DFT results

## Rh4Au2Ni5 (space group P-1)
HSE06 results
remark: doubtful: the cell isn't fully relaxed
magnetic moment per atom: 0.87 μB/atom

## In3Ga4NAs6 (space group Cm)
r2SCAN results
density: 5.594 g/cm³
avg. NN distance rNN: 2.360 angstrom
unit-cell edge length a: 17.43 angstrom
b: 4.029 angstrom
cell parameter along the c axis: 9.905 angstrom
β (conventional cell): 111.9 degrees

## K2MgCoH6 (space group P-3m1)
LDA (VWN) results
density of states N(E) averaged over approximately EF ± 0.2 eV: 0.295 states/eV per atom

## K2TeI6 (space group R-3)
r2SCAN+D3(BJ) results
B0: 13 GPa

## PtCo3 (space group Pm-3m), -2.4% biaxial strain in the (110) plane
PBEsol+DMFT results
computed energy band gap: 0.00 eV

## LuCr2AlO6 (space group R3), cell parameters taken from ScCr2AlO6
r2SCAN results
elastic tensor component C44: 130.0 GPa
highest spin moment of any atom: 2.555 μ_B
Hill-averaged Poisson ratio: 0.311
longitudinal sound velocity vl (polycrystalline): 7.661 km s⁻¹
aggregate shear-wave velocity VS: 4.009 km s⁻¹
Debye temperature from elastic constants: 622.5 K

## Mg2CdI6 (space group C2/m), at 4 GPa
r2SCAN+D3(BJ) results
CBM effective mass: 0.54 mₑ

## Ba2MnO3 (space group P-3m1), at 4 GPa
HSE06 results
highest spin moment of any atom: 4.583 μ_B

## PbAl2ZrO6 (space group R32)
GW (G0W0@PBE) results
computed minimum direct energy gap: 4.516 eV

## 3C-SiC, (111) biaxial strain, ε = -1%
PBEsol results
hole effective mass (harmonic mean over directions): 0.509 mₑ
ΔE vs. the undeformed cell: 4.098 meV per atom
avg. in-plane stress (+ = tension): -6.186 GPa
lab value: unstrained SiC (3C, F-43m): hole mass = 0.45 m_e

## BeAg2GeSe4 (space group Aem2)
MS-PBEl results
remark: doubtful: it includes the strain energy of another functional's geometry
enthalpy of formation: -0.24 eV atom⁻¹

## Cd4Zn2S3Te3 (space group Cm), (001) biaxial strain, ε = -1%
PBEsol results
ΔE vs. the undeformed cell: 1.839 meV per atom
avg. in-plane stress (+ = tension): -1.013 GPa